formula, system, functional, remark, result
"B/P co-doped amorphous silica (3 B and 2 P per 14 Si, Si28B6P4O75 supercell)", "reaction B-O + HBr → B-Br + H-O of one molecule with one B-O bond, at one 1.37 Å bond picked for a low transition state, with the attacked B bonded to 3 O, and the leaving O to 1 B and 1 Si at an angle of 118° to the bond", transition-state theory on r²SCAN+rVV10, not checked against measurements; the glass is a bond-switching model; the attacked bond doesn't fully break; no tunnelling or back reaction, "log10 of the frequency factor in s⁻¹ at 25 °C, zero-point term included 11.6; log10 of the first-order rate constant in s⁻¹ at 400 °C for a molecule adjacent to the bond 3.7; decadic logarithm of the rate in s⁻¹, normalised per bond, with the dissolved molecules in equilibrium with 1 bar of gas at 400 °C 0.0; log10 of the frequency factor in s⁻¹ at 400 °C, zero-point term included 11.6; log10 of the first-order rate constant in s⁻¹ at 900 °C for a molecule adjacent to the bond 7.1; decadic logarithm of the rate in s⁻¹, normalised per bond, with the dissolved molecules in equilibrium with 1 bar of gas at 900 °C 2.3"
amorphous Si4O5N2 network, "reaction Si-N + HBr → Si-Br + H-N of one molecule with one Si-N bond, at one 1.62 Å bond picked for a low transition state, with the attacked Si bonded to 4 N, and the leaving N to 2 Si at an angle of 142° to the bond", transition-state theory on r²SCAN+rVV10, not checked against measurements; a learned potential made the glass; the highest of 2 saddles; the attacked bond doesn't fully break; no tunnelling or back reaction, "log10 of the frequency factor in s⁻¹ at 25 °C, zero-point term included 11.9; log10 of the first-order rate constant in s⁻¹ at 400 °C for a molecule adjacent to the bond 10.2; decadic logarithm of the rate in s⁻¹, normalised per bond, with the dissolved molecules in equilibrium with 1 bar of gas at 400 °C 6.4; log10 of the frequency factor in s⁻¹ at 400 °C, zero-point term included 11.8; log10 of the first-order rate constant in s⁻¹ at 900 °C for a molecule adjacent to the bond 10.8; decadic logarithm of the rate in s⁻¹, normalised per bond, with the dissolved molecules in equilibrium with 1 bar of gas at 900 °C 6.1"
amorphous SiO2 with one OH group to six Si (modelled as Si36O75H6), "reaction Si-O + CH3OH → Si-OCH3 + H-O of one molecule with one Si-O bond, at one 1.62 Å bond picked as typical, with the attacked Si bonded to 4 O, and the leaving O to 2 Si at an angle of 128° to the bond", transition-state theory on r²SCAN+rVV10, "not checked against measurements; the glass is a bond-switching model; the highest of 2 saddles; rough, as the saddle's unstable mode wasn't resolved; a higher saddle may lie on the way; no tunnelling or back reaction", "log10 of the frequency factor in s⁻¹ at 25 °C, zero-point term included 13.7; log10 of the first-order rate constant in s⁻¹ at 400 °C for a molecule adjacent to the bond 0.7; decadic logarithm of the rate in s⁻¹, normalised per bond, with the dissolved molecules in equilibrium with 1 bar of gas at 400 °C -8.4; log10 of the frequency factor in s⁻¹ at 400 °C, zero-point term included 13.3; log10 of the first-order rate constant in s⁻¹ at 900 °C for a molecule adjacent to the bond 5.9; decadic logarithm of the rate in s⁻¹, normalised per bond, with the dissolved molecules in equilibrium with 1 bar of gas at 900 °C -3.2"
x = 1.5 composition of a-SiOₓ modeled by Si44O66, "reaction Si-O + NH3 → Si-NH2 + H-O of one molecule with one Si-O bond, at one 1.63 Å bond picked for a low transition state, with the attacked Si bonded to 3 O and 1 Si, and the leaving O to 2 Si at an angle of 157° to the bond", transition-state theory on r²SCAN+rVV10, not checked against measurements; the glass is a bond-switching model; the highest of 2 saddles; a higher saddle may lie on the way; no tunnelling or back reaction, "log10 of the frequency factor in s⁻¹ at 25 °C, zero-point term included 11.9; log10 of the first-order rate constant in s⁻¹ at 400 °C for a molecule adjacent to the bond 2.4; decadic logarithm of the rate in s⁻¹, normalised per bond, with the dissolved molecules in equilibrium with 1 bar of gas at 400 °C -2.4; log10 of the frequency factor in s⁻¹ at 400 °C, zero-point term included 11.7; log10 of the first-order rate constant in s⁻¹ at 900 °C for a molecule adjacent to the bond 6.3; decadic logarithm of the rate in s⁻¹, normalised per bond, with the dissolved molecules in equilibrium with 1 bar of gas at 900 °C 0.7"
amorphous Si36F8O68 representing fluorosilicate glass (SiOF) with 7 at.% F, "reaction Si-O + H2S → Si-SH + H-O of one molecule with one Si-O bond, at one 1.63 Å bond picked for a low product, with the attacked Si bonded to 4 O, and the leaving O to 2 Si at an angle of 128° to the bond", transition-state theory on r²SCAN+rVV10, "not checked against measurements; the glass is a bond-switching model; rough, as the saddle's unstable mode wasn't resolved; no tunnelling or back reaction", "log10 of the frequency factor in s⁻¹ at 900 °C, zero-point term included 11.6"
amorphous GeSe2 network, "reaction Se-Se + HCl → Se-Cl + H-Se of one molecule with one Se-Se bond, at one 2.35 Å bond picked as typical, with the attacked Se bonded to 1 Se and 1 Ge, and the leaving Se to 1 Se and 1 Ge at an angle of 99° to the bond", transition-state theory on r²SCAN+rVV10, "not checked against measurements; a learned potential made the glass; other bonds change too; rough, as the saddle's unstable mode wasn't resolved; no tunnelling or back reaction", "log10 of the frequency factor in s⁻¹ at 25 °C, zero-point term included 12.6; log10 of the first-order rate constant in s⁻¹ at 400 °C for a molecule adjacent to the bond -0.5; decadic logarithm of the rate in s⁻¹, normalised per bond, with the dissolved molecules in equilibrium with 1 bar of gas at 400 °C -3.9; log10 of the frequency factor in s⁻¹ at 400 °C, zero-point term included 12.1; log10 of the first-order rate constant in s⁻¹ at 900 °C for a molecule adjacent to the bond 4.8; decadic logarithm of the rate in s⁻¹, normalised per bond, with the dissolved molecules in equilibrium with 1 bar of gas at 900 °C 0.1"
amorphous La2Si2O7, "reaction La-O + H2 → La-H + H-O of one molecule with one La-O bond, at one 2.64 Å bond picked as typical, with the attacked La bonded to 8 O, and the leaving O to 1 Si and 3 La at angles of 94°, 98° and 113° to the bond", transition-state theory on r²SCAN+rVV10, not checked against measurements; a learned potential made the glass; other bonds change too; the attacked bond doesn't fully break; no tunnelling or back reaction, "log10 of the frequency factor in s⁻¹ at 25 °C, zero-point term included 12.1; log10 of the frequency factor in s⁻¹ at 400 °C, zero-point term included 12.3; log10 of the frequency factor in s⁻¹ at 900 °C, zero-point term included 12.2"
amorphous GeS2 network, "reaction S-S + HBr → S-Br + H-S of one molecule with one S-S bond, at one 2.06 Å bond picked as typical, with the attacked S bonded to 1 S and 1 Ge, and the leaving S to 1 S and 1 Ge at an angle of 102° to the bond", transition-state theory on r²SCAN+rVV10, "not checked against measurements; a learned potential made the glass; the highest of 2 saddles; rough, as the saddle's unstable mode wasn't resolved; a higher saddle may lie on the way; no tunnelling or back reaction", "log10 of the frequency factor in s⁻¹ at 25 °C, zero-point term included 10.8; log10 of the first-order rate constant in s⁻¹ at 400 °C for a molecule adjacent to the bond -1.1; decadic logarithm of the rate in s⁻¹, normalised per bond, with the dissolved molecules in equilibrium with 1 bar of gas at 400 °C -3.5; log10 of the frequency factor in s⁻¹ at 400 °C, zero-point term included 10.9; log10 of the first-order rate constant in s⁻¹ at 900 °C for a molecule adjacent to the bond 4.1; decadic logarithm of the rate in s⁻¹, normalised per bond, with the dissolved molecules in equilibrium with 1 bar of gas at 900 °C 0.4"